rigid-ion Morse (force field) gives Ti3SnO8 in P2 an energy of mixing from TiO2 and SnO2 in the Pbcn structure of 1.451 meV/atom.